Calculated properties

We ran r2SCAN on RuRh3Pt4 [C2/m] and found that its states at Fermi level with spin-orbit coupling is 1.37 per eV per atom and its cohesive energy with spin-orbit coupling is 5.30 eV/atom.
We ran r2SCAN on Sn3Ir4Sr2Ge [P-4m2] and found that its states at Fermi level with spin-orbit coupling is 0.47 per eV per atom.